With GGA-PBEsol, we obtain for the surface step with line direction [001] on the (110) plane of Mo (space group #229) (obtained from the unreconstructed stepped (750) surface with single-layer steps and 13.3 Å terraces) (remark: the same calculation in r2SCAN+rVV10 missed its lab check) an energy to form one repeat length of step edge of 673 meV and a step line energy of 215.3 meV/Å.